Crystal  Symmetry  System  Functional  Remark  Result  observed
orthorhombic Ta2WB4  Immm, orthorhombic  -  GGA-PBEsol  -  volume per atom 10 Å^3/atom  -
Ti3Ir2PdGaAl2  Amm2  -  GGA-PBEsol  -  calculated bandgap energy 0.0 eV  -
tetragonal DyIrSi3  I4mm, tetragonal  +1% [100] uniaxial strain  MVS  doubtful: the cells may be in different spin or electronic states, so their differences needn't come from the stated change  density of states within about 0.2 eV of the Fermi energy 0.719 states/eV per atom; spin polarization near the Fermi level -69.35 %; max. atomic spin moment ms 4.845 Bohr magnetons  unstrained DyIrSi3 (I4mm): ordered moment 8.7 μB (for Dy, average moment, incommensurate modulated structure, 161Dy Mossbauer)
cubic Hf3SiC  Pm-3m, cubic  -  SevenNet-l3i5 (machine-learned potential)  -  formation enthalpy -0.6 eV per atom  -